TiP2 in I4/mcm, (110) surface
functional: BEEF-vdW, on RPBE's structures
energy of adsorption Ead of hydrogen at the BEEF-vdW level: -0.01 eV
BEEF-vdW-computed energy of adsorption for OH: -0.59 eV
BEEF-vdW adsorption energy difference E_ads(H) − E_ads(OH): 0.58 eV